DFT results

hexagonal La2O3, Hf-Hf pair (Hf_La–Hf_La), charge -1, spin 1/2, about C1 symmetry, nucleus: La with 7 O at 2.35 to 3.13 Å, 3.65 Å from the atom with the most spin / HSE06 (remark: this charge is never the stable one; the cell is far too small for this state; the isotropic part lacks core polarization) / ¹³⁹La A-tensor principal component (smallest in magnitude): 40.8 MHz / middle eigenvalue of the ¹³⁹La hyperfine interaction tensor (ordered by absolute value): 41.5 MHz / lanthanum-139 principal hyperfine constant A_zz (largest in magnitude): 64.8 MHz
an N vacancy with added 2 H near the interface of Al2O3 on GaN(0001), 6.2 Å into the GaN from interface 2, the N face, (000-1), of GaN against Al2O3 / HSE06 (remark: one site in one model; a metastable level; this method missed its lab check) / +2/+1 CTL relative to the GaN VBM: 0.00 eV / 0/-1 CTL relative to the GaN VBM: 3.04 eV
Si3N4(0001) (β phase, NH2: 6.0 nm⁻², NH: 6.0 nm⁻²), N atom (in a molecule with no bond to the surface; bonded to C and Mo; one of 2 alike) of intact adsorbed Mo(NtBu)2(NMe2)2, surface concentration Γ = 0.67 nm⁻² / HSE06 ΔSCF on r²SCAN+rVV10 geometries (remark: not checked against measurements) / core-level N 1s binding-energy shift (relative to N bonded to C and Mo in gaseous Mo(NtBu)2(NMe2)2): -0.58 eV
Ge(110):H with one H on every top-layer Ge atom, plus 8.8 adsorbed H per nm², removal of one surface atom as GeH3(g), in-plane supercell area: 1.36 nm2 / RPBE//r²SCAN+rVV10 (remark: not checked against measurements; a rebuilt layer, which a real surface needn't reach; an upper bound) / energy of removal at the most favourable site found, using surface ligands where any are needed: 2.00 eV
C dangling bond with three Si back bonds near the interface of SiO2 on 4H-SiC{0001} polar faces, 0.8 Å into the 4H-SiC from interface 2, the C face, (000-1), of 4H-SiC against SiO2, total charge +1, reaction: among the atoms of C-H + H on an anion, a step that breaks O-H and forms C-H / HISS (remark: one path at one site in one model; the reactants have a lower arrangement; the same calculation in HSE06 missed its lab check) / initial-state energy relative to the neutral DB, H2 gas and a hole at the 4H-SiC valence-band edge: -3.28 eV
amorphous Ta2O5 surface bearing 4.7 OH per square nanometer, etch step *Ta + *OH + HF(g) + NH3(g) → *Ta-F + H2O(g) + NH3(g) (HF turning OH into H2O, with NH3 as the proton's relay), at a site with one Ta that starts bonded to O at 1.88, O at 1.89, O at 1.90, O at 1.91 and O at 2.05 Å, 1.27 nm² cell / rev-vdW-DF2//r²SCAN+rVV10 (remark: not checked against measurements; one patch of a glass that a learned potential made; the surface is metastable, as it has a lower form) / ΔE_ads of the co-adsorbed reactant pair (negative if favorable): -1.54 eV / ΔE (separated reactants → separated products): -0.41 eV / ΔE on going from isolated reactants to isolated products at the preferred site among those tested: -0.53 eV / energy of the adsorbed products relative to the separated reactants: -1.89 eV
Si0.5Ge0.5(100)-(2×1):H (one H per dimer atom), etch step (*Ge)(*Si)GeH2 + H(g) → (*Ge)GeH3 + *Si• (H• breaking the Ge-Si back bond, from the Ge side; once the site has reacted with 1 H2), at a site with one Ge that starts bonded to H at 1.53, H at 1.54, Si at 2.39 and Ge at 2.43 Å, whose 2.39 Å bond breaks, 1.22 nm² cell / r²SCAN+rVV10 (remark: its k-points omit Γ, so the gap may be too wide; one random arrangement of the alloy) / vacuum-aligned HOMO level of the starting slab: -5.07 eV / vacuum-aligned LUMO level of the starting slab: -3.31 eV
splitting of an AlI adsorbate into aluminum and iodine adatoms on the NiAl(100) face terminated by its aluminum layer / harmonic transition-state theory on r²SCAN+rVV10//rev-vdW-DF2 (remark: the same calculation in rev-vdW-DF2 missed its lab check on barriers) / lg(k_fwd/s⁻¹) at 200 °C: 9.4 / lg(k_fwd/s⁻¹) at 300 °C: 9.9 / lg(k_fwd/s⁻¹) at 400 °C: 10.3 / base-10 logarithm of the per-site reverse rate constant in s⁻¹ at 300 °C and unit coverages: 5.0 / log10 of the reactive uptake coefficient per gas-surface collision at T = 300 °C: 0.0
low-cristobalite SiO2(101) carrying 4.9 single (Q³) SiOH groups per 100 Å², reaction Al-O-H* + GaMe3 → Al-O-GaMe2* + CH4 (next cycle's ligand exchange; following O-H* + AlMe3 → O-AlMe2* + CH4 and then O-AlMe2* + H2O → O-AlMe(OH)* + CH4 and then O-AlMe(OH)* + H2O → O-Al(OH)2* + CH4; the grafted Al is bonded to one O and one OH of the surface), computational cell spanning 1.63 nm^2 / HSE06-D3(BJ)//r²SCAN+rVV10 (remark: the reference surface relaxed to a lower form; the starting fragment isn't quite the equation's) / slab LUMO energy relative to vacuum after the reaction step (any gaseous product removed): -1.07 eV
amorphous In-Ga-Zn-O (In:Ga:Zn = 3:1:2), O atom (bonded to 3 In and 1 Zn; 3.17 Å from the defect) at an O vacancy holding one H (charge +1; as H on metal; the missing O was bonded to 1 In and 2 Zn; nearest metals Zn at 1.9 Å, Zn at 2.0 Å, In at 2.1 Å, In at 3.3 Å and Ga at 3.4 Å) / r2SCAN (remark: not checked against measurements; a learned potential made the glass; without the cell's charged background, about 0.2 eV higher per unit of positive charge; with the core hole its sign may differ) / initial-state chemical shift of the O 1s binding energy from its mean in the defect-free film: -0.02 eV / O 1s binding energy shift without final-state effects, relative to the same atom in the absence of the defect: 0.15 eV
alpha-Al2O3 in No. 167, Co in an interstitial position, charge +2, spin 3/2, about Ci symmetry, nucleus: O with 4 Al at 1.90 to 2.08 Å and 1 Co at 1.99 Å, 1.99 Å from the atom with the most spin, mean of 4 alike / r²SCAN on HSE06 geometries / eQV_zz/h at the ¹⁷O nucleus: 1.82 MHz / spin density integrated over the atom's Voronoi cell: 0.073 electrons
the reaction MoOCl4* → MoOCl3* + Cl* on Si-terminated tetragonal MoSi2(112) precovered with 7.3 H per nm², 1.24 nm² cell / rev-vdW-DF2 (remark: this method missed its lab check on clean surfaces' barriers; the saddle has no imaginary mode on a rigid slab; the surface itself rearranges; the layer rearranges into a higher form than its reference, and a lower one may exist; any barrier to entering the layer is left out) / apparent activation barrier, referenced to the gas-phase reactant: -2.04 eV
hexagonal GaN, As-Li pair (As_N–Li_Ga), charge +1, spin 1/2, about C1 symmetry, nucleus: Ga with 4 N at 1.90 to 1.97 Å, 3.22 Å from the atom with the most spin / DD-PBE0 on HSE06 geometries (remark: a lower, rearranged state exists) / ⁶⁹Ga quadrupolar coupling constant C_Q: -14.3 MHz / spin density integrated over the atom's Voronoi cell: -0.002 electrons
CH3CH2I* dissociation to CH3CHI* + H* on I/Mo(110) with 5.3 I atoms/nm², periodic surface cell of 1.12 square nanometres / optB88-vdW//rev-vdW-DF2 (remark: not checked against measurements; the layer rearranges into a higher form than its reference, and a lower one may exist) / surface reaction energy ΔE, each adsorbate in its own cell: 0.54 eV
otherwise clean GaAs(110) surface, reaction CH3* + H* → CH4(g) (recombinative desorption) at two bonded surface atoms (Ga-CH3 and Bi-H), 1.35 nm² simulation cell / rev-vdW-DF2//r²SCAN+rVV10 (remark: not checked against measurements) / ΔE_rxn (separated products): -0.90 eV / ΔE_r to the adsorbed product state, prior to desorption: -1.03 eV / desorption energy of the gas-phase product: 0.13 eV
wurtzite AlN, Ca-Zn pair (Ca_Al–Zn_Al), charge +1, spin 3/2, about Cs symmetry, nucleus: Al with 4 N at 1.86 to 1.90 Å, 1.9 Å from the atom with the most spin, mean of 2 alike, the higher in isotropic coupling's size of 2 such / PBEsol on HSE06 geometries (remark: a state with opposed spins is lower; the ground state is unsure; the isotropic part lacks core polarization) / isotropic hyperfine parameter a for ²⁷Al: -5.91 MHz / ²⁷Al anisotropic hyperfine constant b (A∥ = a + 2b): 0.17 MHz
(110)-oriented rutile TiO2 with a bare surface, ligand transfer O* + SiF4 → O-SiF3* + F*, which hands F to a top Ti atom (originally bonded to 5 O), in-plane supercell area: 1.15 nm2 / ωB97M-V//r²SCAN+rVV10 (remark: not checked against measurements; sensitive to the slab's thickness) / adsorption energy E_ads prior to reaction, with negative values for exothermic adsorption: -0.69 eV / reaction energy from the separated reactants to the product: -1.69 eV
pristine bixbyite In2O3(111), etch step CH2F2(g) → CH2F (on 1 O) + F (on 2 In) (CH2F2 breaking its C-F bond), lateral cell size: 1.78 nm² / RPBE//r²SCAN+rVV10 (remark: not checked against measurements) / forward barrier from the adsorbed state: 1.57 eV / ΔE‡ measured from the separated reactants: 1.56 eV / reverse barrier: 2.82 eV
β-Ga2O3 in C2/m, C on O's site next to Ge on Ga's site, charge 0, spin 1/2, on the Ga site with 4 O at a mean 1.84 Å and the O site with 3 Ga at a mean 1.87 Å, about C1 symmetry, nucleus: O with 3 Ga at 1.85 to 1.94 Å, 2.96 Å from the atom with the most spin / r²SCAN on HSE06 geometries (remark: in a test radical the isotropic part was over 25% off the all-electron value) / isotropic ¹⁷O hyperfine constant A_iso: -12.5 MHz / axial component of the ¹⁷O hyperfine tensor, (A∥ − A_iso)/2: -5.19 MHz
cubic GaP, Si substitutional on P, charge 0, spin 1/2, about Cs symmetry, nucleus: Si with 4 Ga at 2.36 to 2.45 Å, part of the defect and with the most spin / HSE06 (remark: probably depends on the cell's size; sensitive to the k-mesh; the isotropic part lacks core polarization) / weakest principal silicon-29 hyperfine coupling: 28.6 MHz / ²⁹Si hyperfine parameter A_2 (principal values ordered by magnitude): 29.0 MHz / ²⁹Si principal hyperfine coupling constant of largest magnitude: -60.9 MHz
hafnon (HfSiO4), Na substitutional on Si / r2SCAN (remark: the spin is unsure) / no. of unpaired e⁻ (charge +3): 0.0 / no. of unpaired e⁻ (charge +2): 1 / no. of unpaired e⁻ (charge 0): 1 / no. of unpaired e⁻ (charge -2): 1 / no. of unpaired e⁻ (charge -3): 0.0 / m_loc(Na), q = +2, PAW-sphere projection: 0.00 μ_B
bare GaAs(111)A(2×2) slab, neutral Se atom on As's site, 1.66 nm² simulation cell / HSE06-D3(BJ)//r²SCAN+rVV10 (remark: r2SCAN+rVV10 missed its lab check; includes a rearrangement of the surface; may include the trapping of the dopant's carrier) / ΔE_seg(6→2, 4-fold site), negative = favourable: -0.22 eV
BN, N primary knock-on atom (PKA), hexagonal BN structure, atom with 3 B neighbours, 192 atoms at 0 K, lattice from r2SCAN+rVV10, recoil direction [0 -1 1 0.32] (63° from a bond), passing 1.2 Å from the B atom 2.6 Å along the path, one run with a 24.8 eV recoil / r²SCAN molecular dynamics / distance of the primary knock-on atom (PKA) from its initial position at 27.12 fs: 2.71 angstrom / distance of the primary knock-on atom (PKA) from its initial position at 38.7 fs: 3.08 angstrom / distance of the primary knock-on atom (PKA) from its initial position at 58.19 fs: 3.57 angstrom / distance of the primary knock-on atom (PKA) from its initial position at 86.5 fs: 3.91 angstrom / distance of the primary knock-on atom (PKA) from its initial position at 129.66 fs: 3.72 angstrom
Ta at the coincidence interface of Ir(111) with Si-terminated 3C-SiC(111), one solute atom per 0.77 nm², matched at 4:3 surface cells, rotated by 30°, SiC strained by 1.9% and 1.9% / PBEsol (remark: the same calculation in r2SCAN missed its lab check; an idealized interface, with no sites tried inside the SiC; the conductor would break within itself first) / effect of solute on work of separation, per solute atom, Rice-Wang (positive = cohesion-enhancing, negative = embrittling), Ir-side fracture surface carrying the solute: -0.14 eV
Mo_Al at the Σ5 (310)[001] STGB of CsCl-type IrAl, areal solute density 1/0.85 nm⁻² / PBEsol (remark: not checked against measurements) / Rice-Wang change in cleavage work per impurity atom (negative when embrittling), impurity left in place on cleavage: 1.12 eV
the reaction 13 Al(CH3CH(CH2)CH3)3(g) + 3 TiI4(g) → Ti3Al(s) + 12 Al(CH3CH(CH2)CH3)2I(g) + 15/2 CH3CH(CH3)CH3(g) + 15/2 CH3C(CH2)CH3(g) / optB88-vdW//rev-vdW-DF2 (remark: this method missed its lab check, putting depositions too far uphill) / E_elec(products) − E_elec(reactants): -0.03 eV / free energy of reaction, ΔG_r, at 200 °C and a partial pressure of 1 bar for each gas: -8.98 eV / free energy of reaction, ΔG_r, at 300 °C and a partial pressure of 1 bar for each gas: -10.77 eV / free energy of reaction, ΔG_r, at 400 °C and a partial pressure of 1 bar for each gas: -12.54 eV
reaction Rh(acac)(cod)* → Rh(cyclo[CH2CH2CHCHCH2CHCHCH])(acac)* + H* on Rh(111) precovered with 11.4 Al per nm², 1.57 nm² cell, acac: acetylacetonate, cod: 1,5-cyclooctadiene / harmonic transition-state theory on optB88-vdW//rev-vdW-DF2 (remark: the same calculation in rev-vdW-DF2 missed its lab check on clean surfaces' barriers; a bond is so stretched that an adsorbate may be little more than its pieces; the layer has a lower arrangement that the search missed; the search may have missed a lower arrangement of the layer; may be too fast, as any rise to the separated fragments isn't counted) / lg(k_fwd/s⁻¹) at 200 °C: 0.0 / lg(k_fwd/s⁻¹) at 300 °C: 2.3 / lg(k_fwd/s⁻¹) at 400 °C: 3.9
cleavage of N(CH3)2* into CH3NCH2* + H* on a D0₂₃ ZrAl3(110) slab terminated by Al / RPBE//rev-vdW-DF2 (remark: not checked against measurements) / surface reaction energy ΔE, each adsorbate in its own cell: 1.18 eV
additional O atom in a-Ni50Zr50, mean across simulation boxes, uncorrected for zero-point motion / PBEsol on rescaled r²SCAN geometries (remark: not checked against measurements; for H in metallic glasses such barriers are mostly above the measured ones; a learned potential made the glass) / activation energy for permeation per atom relative to triplet O2 gas: -3.43 eV
HfO2 in Pca21, C on O's site next to Y on Hf's site, charge 0, spin 1/2, on the O site with 4 Hf at a mean 2.18 Å, about C1 symmetry, nucleus: Hf with 6 O at 2.03 to 2.23 Å and 1 C at 2.21 Å, 2.21 Å from the atom with the most spin / r²SCAN on HSE06 geometries (remark: the electron may be partly the host's own; the isotropic part lacks core polarization) / ¹⁷⁷Hf isotropic hyperfine parameter a_iso: -13.4 MHz / ¹⁷⁷Hf dipolar HFC A_dip (A∥ = A_iso + 2A_dip): 0.58 MHz
Pt in No. 225, P bound to a monovacancy / PBEsol on rescaled r²SCAN geometries (remark: not checked against measurements; run without spin, though r2SCAN would give the crystal moments) / log₁₀(N_vac/N_host) for a trapped P fraction of 0.5 at T = 100 °C: -25.4 / log₁₀(N_vac/N_host) for a trapped P fraction of 0.5 at T = 400 °C: -14.9 / log₁₀(N_vac/N_host) for a trapped P fraction of 0.5 at T = 800 °C: -10.0
4H-SiC(0001), with one OH on each top Si atom, band of the rock of CH3 bonded to N (mixed with the antisymmetric N-C stretch of CH3 bonded to N; the lower in wavenumber of 2 such; 9 modes per cell) at the reacting site after the step O-H* + Hf(NMe2)4 → O-Hf(NMe2)3* + HNMe2, 1.0 nm² cell / rev-vdW-DF2 (remark: not checked against measurements; an idealized termination; the product may have lower forms) / integrated IR absorption intensity per cell, polarised along the surface normal: 27 km/mol